* (110) SrCoTeO5 surface [C2/c], 10.4 Å thick film: PBEsol+DMFT long-time d-shell moment in the paramagnet (maximum over sites) 2.880 μB, instantaneous d-shell moment (maximum over sites) 2.907 μB
* V3B2 [P4/mbm], F_B, substituted fraction x = 1/12: PBEsol+DMFT long-time d-shell moment in the paramagnet (maximum over sites) 0.136 μB, instantaneous d-shell moment (maximum over sites) 1.821 μB